formula; case; method; remark; result
a-InGaZnO4 at a low density of 5.24 g/cm³; "O atom (of those within 4 Å) whose 1s level changes most at an O vacancy holding one H (charge -1; with two electrons trapped on metals)"; r²SCAN ΔSCF; "not checked against measurements; a learned potential made the glass; without the cell's charged background, about 0.2 eV higher per unit of positive charge; some sites may ionize in a larger cell; some sites include a lasting rearrangement of the glass; most sites are probably less stable than at charge +1"; "mean O 1s core-level binding-energy shift over 30 sites (relative to the O mean in the defect-free film) -0.22 eV; O 1s core-level binding energy shift relative to the O average in the defect-free film (minimum over 30 sites) -1.00 eV; O 1s chemical shift with respect to the average O 1s binding energy in the defect-free film, highest of 30 sites 0.81 eV; O 1s core-level binding energy shift relative to the O average in the defect-free film, averaged over the 3 sites bonded to 1 Ga and 2 Zn 0.13 eV; O 1s core-level binding energy shift relative to the O average in the defect-free film, averaged over the 4 sites bonded to 2 In and 1 Ga -0.13 eV"
Ga2O3 with an amorphous structure; "O atom (of a hydroxyl; neighbours Ga at 1.96 Å (which has 5 O), Ga at 2.05 Å (6 O), Ga at 2.14 Å (5 O); H at 0.992 Å; 0.99 Å from the defect) at interstitial H (charge +1; as a hydroxyl; nearest metals Ga at 2.4 Å, Ga at 2.4 Å, Ga at 2.5 Å, Ga at 2.5 Å and Ga at 2.6 Å)"; HSE06 ΔSCF on r²SCAN geometries; "a learned potential made the glass; without the cell's charged background, about 0.2 eV higher per unit of positive charge"; ΔEB(O 1s) with respect to the pristine-film O average 1.10 eV
monoclinic HfO2; (N_i–Ti_Hf) defect complex, charge +3, atom: O with 1 N at 1.44 Å and 3 Hf at 2.32 to 2.34 Å, 1.4 Å from the defect; HSE06 ΔSCF on r²SCAN geometries; such values missed their lab check; "O 1s binding energy shift with respect to the corresponding site in the pristine bulk 2.75 eV; ΔEB(O 1s) relative to the perfect-crystal O site average 3.01 eV"
amorphous HfO2 sandwiched between Ti3AlC(001) electrodes; "O atom (bonded to 1 Ti at 2.01 Å and 2 Hf at 2.02 to 2.16 Å; 2.8 Å from the defect's centre; 2.2 Å into the amorphous HfO2 from the electrode's outer plane) at C on O's site (0.4 Å outside the electrode's outer plane) in a stack"; r²SCAN ΔSCF; "atoms' shifts narrowly missed their lab check; one small model of the interface; includes a wider rearrangement of the stack; atoms move off their sites; the stack's own moments are left out"; O 1s core-level shift (CLS) referenced to the same atom in the defect-free cell -0.43 eV
Pt(111)/a-ZrO2/Pt(111); "O atom (bonded to 3 Zr at 2.10 to 2.17 Å; 3.0 Å into the amorphous ZrO2 from the electrode's outer plane) in a stack"; LAK ΔSCF on r²SCAN geometries; "atoms' shifts narrowly missed their lab check; one small model of the interface; the shift's zero is unsure by a few tenths of an eV"; O 1s core-electron binding energy shift (ΔCEBE), zeroed at the mean for amorphous ZrO2 lying 3 to 5.5 Å from the metal 0.24 eV
amorphous oxide of Ga and Zn in the atomic ratio 1:1; "O atom (neighbours Ga at 1.82 Å (which has 4 O), Zn at 1.91 Å (4 O), Zn at 1.98 Å (4 O); 3.44 Å from the defect) at an O vacancy holding two H (charge 0; as two H on metals; the missing O was bonded to 2 Ga and 1 Zn; nearest metals Ga at 1.8 Å, Ga at 1.9 Å, Zn at 2.4 Å, Zn at 2.6 Å and Ga at 3.4 Å)"; HSE06 ΔSCF on r²SCAN geometries; "not checked against measurements; a learned potential made the glass; includes a lasting rearrangement of the glass"; ΔEB(O 1s) with respect to the pristine-film O average -0.52 eV
Al2O3/Si(001) interface; "O atom (bonded to 2 Si at 1.74 to 1.75 Å and 1 Al at 2.05 Å; 3.2 Å from the defect's centre; 0.1 Å into the amorphous Al2O3 from the interface) at an O vacancy (charge +2; 2.8 Å into the amorphous Al2O3 from the interface) in a stack"; HSE06 ΔSCF; "atoms' shifts narrowly missed their lab check; one small model of the interface; includes a wider rearrangement of the stack; not converged with the cell's size"; O 1s chemical shift from the average binding energy in the bulk-like region of the amorphous Al2O3 in the absence of the defect 1.23 eV
amorphous In-Ga oxide (In:Ga = 1:1); "O atom (of a hydroxyl; neighbours In at 2.18 Å (which has 5 O), In at 2.18 Å (6 O), In at 2.39 Å (6 O); H at 0.976 Å; 0.98 Å from the defect) at interstitial H (charge +1; as a hydroxyl; nearest metals In at 2.5 Å, In at 2.6 Å, In at 2.7 Å, Ga at 2.8 Å and Ga at 2.8 Å)"; LAK ΔSCF on r²SCAN geometries; "a learned potential made the glass; includes a lasting rearrangement of the glass; without the cell's charged background, about 0.2 eV higher per unit of positive charge"; ΔEB(O 1s) with respect to the pristine-film O average 1.81 eV
α-cristobalite SiO2(101) with 4.9 NH2 per nm²; "O atom (in C4H10AlO; bonded to C and Al; accepting an H bond from N) of the adsorbed product of the step N-H* + AlMe2(OiPr) → N-AlMe(OiPr)* + CH4, coverage 0.61 per nm²"; PBEsol ΔSCF on r²SCAN+rVV10 geometries; "not checked against measurements; one of several forms of this termination; the surface is metastable, as it has a lower form; the product may have lower forms"; shift in oxygen 1s binding energy from that of oxygen bonded to carbon and aluminum in dimethylaluminium isopropoxide vapour -1.75 eV
Mo(110) surface with a 1/2 ML (2×1) oxygen overlayer in threefold sites; "O atom (bonded to C, and to 2 Mo of the surface; one of 2 alike) of intact adsorbed tricarbonyl(1,3-cyclohexadiene)ruthenium, adsorption density 0.89 nm⁻²"; RPBE ΔSCF on r²SCAN+rVV10 geometries; "not checked against measurements; a bond of the surface opens"; core-level O 1s binding-energy shift (relative to O bonded to C in gaseous Ru(chd)(CO)3, after adding the adsorbate-free surface's work function) -2.61 eV
SiO2/Si(001) interface; "O atom (bonded to 2 Si at 1.61 to 1.63 Å with an angle of 147°; 3.1 Å from the defect's centre; 1.0 Å into the Si from the interface) at a Si dangling bond (backed by three Si, a model of the Pb1 centre) with B in place of the Si (charge 0; 1.1 Å into the Si from the interface) in a stack"; HSE06 ΔSCF; "atoms' shifts narrowly missed their lab check; one small model of the interface; includes this model's interface dipole"; O 1s chemical shift from the average binding energy in the bulk-like region of the amorphous SiO2 in the absence of the defect -1.63 eV
a-SiO2 on a-InGaZnO4; "O atom (bonded to 2 In at 2.07 to 2.11 Å and 1 W at 2.22 Å; bonded to the added W; 6.0 Å into the amorphous InGaZnO4 from the other interface) at W on Ga's site with added H (charge +4; 6.8 Å into the amorphous InGaZnO4 from the interface) in a stack"; HSE06 ΔSCF; "atoms' shifts narrowly missed their lab check; one small model of the interface; includes a wider rearrangement of the stack; an unsure alignment"; O 1s core-level shift (CLS) referenced to the same atom in the defect-free cell 1.29 eV